According to r²SCAN+rVV10//rev-vdW-DF2, the dissociation of adsorbed HCOOH into CHOH* and O* on Ru(0001) bearing 2.9 trimethylenemethane per nm² (1.02 nm² cell, tmm: trimethylenemethane) (remark: the same calculation in rev-vdW-DF2 missed its lab check on clean surfaces' barriers; an adsorbed state may be short-lived; the barrier may be too high, as the path starts above the reactants' lowest state) has an Ea of the reverse step, with the products adsorbed apart as the reference of 1.44 eV.